formula & symmetry & case & method & remark & result \\
\hline
wurtzite aluminum nitride & No. 186 & Sc at the Al position neighboring B at the Al position, charge 0, atom: N with 1 B at 1.62 Å, 2 Al at 1.91 to 1.92 Å and 1 Sc at 2.08 Å, 1.6 Å from the defect & HSE06 ΔSCF on r2SCAN geometries & such values missed their lab check & N 1s core-level shift relative to the perfect crystal -0.12 eV \\
bare TiN(100) & - & N atom (bonded to 2 C and Hf, and to Ti of the surface; one of 3 alike) of intact adsorbed Hf(NEtMe)4, coverage 0.56 per nm² & PBEsol ΔSCF on r2SCAN+rVV10 geometries & not checked against measurements; the hole is probably overscreened in this small cell & core-level N 1s binding-energy shift (relative to N bonded to 2 C and Hf in gaseous Hf(NEtMe)4, after adding the adsorbate-free surface's work function) -0.83 eV \\